DFT results

H-terminated Si(001)-(2×1) with one subsurface C atom directly below the reaction site, reaction GeH4(g) + H* → GeH3* + H2(g) (exchange with a surface group; the molecule's Ge atom gives one of its own H atoms to the leaving group, and takes the surface's) at a surface Si atom, lateral cell area of 2.36 nm² / transition-state theory on HSE06-D3(BJ)//r²SCAN+rVV10 (remark: not checked against measurements) / lg(r/s⁻¹) per free surface site, gas → TS, 1 Torr, 400 °C -8.8 / lg(r/s⁻¹) per free surface site, gas → TS, 1 Torr, 600 °C -5.5 / lg(r/s⁻¹) per free surface site, gas → TS, 1 Torr, 800 °C -3.5 / lg(r/s⁻¹) per free surface site, gas → TS, 1 Torr, 1000 °C -2.0 / base-10 logarithm of the rate constant (s⁻¹) at 400 °C, with the adsorbed state as the initial state -1.7 / base-10 logarithm of the rate constant (s⁻¹) at 600 °C, with the adsorbed state as the initial state 1.9
zero-bias junction of w-ZnO(0001) with O-terminated RuO2(101) on both sides, 8 cation planes thick, rutile RuO2 strained to fit the film, abrupt single-domain model / RPBE on r²SCAN+rVV10 geometries (remark: the same calculation in HSE06 missed its lab check; carriers spilled into the film in r2SCAN+rVV10, so barriers and fields reflect a pinned band edge, not the interface) / E_C − E_F at the interface that the polarisation points away from 0.69 eV / electron barrier height for polarization directed toward the interface -0.44 eV / depth of the valence-band maximum below the electrode Fermi level (P away from the interface) 0.23 eV / p-type Schottky barrier with polarisation pointing towards the interface 1.37 eV